Computed values

Within HSE06 ΔSCF on r2SCAN+rVV10 geometries, an O atom (in C4H13N2O3Si; bonded to 2 O) of the adsorbed product of the step O-SiH(NMe2)2* + O3 → O-SiH(NMe2)(NMeCH2-OOOH)* (earlier: SiH(NMe2)3 binds at O-H and loses NMe2 as HNMe2) on α-cristobalite SiO2(101) with 4.9 single silanols per nm² (coverage 0.61 per nm²) (remark: not checked against measurements; the product may have lower forms; less sure, as electrons probably drifted into a level that the hole pulls down) is found to have an O 1s binding energy shift referenced to O bonded to 2 O in the free O3 molecule of -6.79 eV.